Calculated properties

With r2SCAN+SOC, we obtain for antiperovskite Ba3SnO (space group Pm-3m) (-1.5% biaxial strain in the (001) plane) an energy relative to the unstrained structure of 4.066 meV/atom and a direction-averaged in-plane stress σ$_{ip}$ (positive for tension) of -1.365 GPa. With GGA-PBEsol, we obtain for RbCoBiCl6 (space group P312) (spins alternating (10-11) planes) a magnetization M of 0.0 μB/atom. Calculations on NiRhAl2 (space group Fm-3m) with PET-OMat-S (machine-learned potential) yield a volume per atom of 13 A^3/atom. Calculations on IrCoRhAl$_{4}$ (space group Amm2, orthorhombic) (-1% biaxial strain in the (001) plane) with r2SCAN+rVV10 yield a D(E) averaged from about 0.2 eV below to about 0.2 eV above E$_{F}$ of 0.367 states/eV per atom, an energy relative to the unstrained structure of 3.421 meV/atom and a direction-averaged in-plane stress σ$_{ip}$ (positive for tension) of -3.969 GPa. When unstrained B (β-rhombohedral, R-3m) is measured, the electron mass is 4.5 m_e. Calculations on α-B (space group R-3m) (+2.4% biaxial strain in the (11-20) plane) with optB88-vdW yield an electron effective mass of 0.63 m_0. With MACE-MPA-0 (machine-learned potential), we obtain for Rb$_{2}$Li$_{2}$ZrS$_{4}$ (space group P2, monoclinic) (C222 order with 100% unlike pairs) a volume per atom of 29 A^3/atom. Calculations on Sc$_{6}$Cu$_{2}$Ga$_{3}$Sn (space group I4mm, tetragonal) with r²SCAN yield a D(E) averaged from about 0.4 eV below to about 0.4 eV above E$_{F}$ of 0.643 states/eV per atom. With HSE, we obtain for AgCd$_{2}$AlSe$_{4}$ (space group Cm, monoclinic) a mean distance between the aluminum site and the 4 closest atoms of 2.454 Å. With PBEsol+DMFT, we obtain for BaSrFe$_{2}$O$_{6}$ (space group P4/mmm, tetragonal) (+2.25% shear strain between [001] and [100]) a long-time d-shell moment in the paramagnet (maximum over sites) of 3.756 μB and a largest instantaneous d-shell magnetic moment of 3.919 μB. With HSE06+D3(BJ), we obtain for W2SSeTe2 (space group P3m1) a theoretical energy gap of 0.9 eV. With TM, we obtain for Ca$_{2}$CdO$_{3}$ (space group Immm, orthorhombic) a heat of formation of -2.4 eV per atom. With revTPSS, we obtain for BaHfS$_{3}$ (space group R$\bar{3}$, rhombohedral) a heat of formation of -1.9 eV per atom.